{"compound": "BaSc₂HfO₆", "space_group": "No. 155", "method": "PBE", "remark": "doubtful", "hole mass (harmonic mean over directions) [m_e]": 0.991}
{"compound": "MgGa₂As₂", "space_group": "No. 65", "method": "r2SCAN", "remark": "doubtful: the k-mesh, or the interpolation on it, may be too coarse", "density of states within about 0.2 eV of the Fermi level [states/eV per atom]": 0.368}
{"compound": "TiSiO4", "space_group": "F-43m", "method": "PBE", "density [g/cm³]": 1.834, "mean distance to the nearest neighbour [Å]": 1.669, "lattice constant a [Å]": 7.973}
{"compound": "CdZnTe2", "space_group": "P3m1", "method": "PBEsol+D3", "lowest optical phonon at the zone centre (negative if imaginary) [cm⁻¹]": 29.03}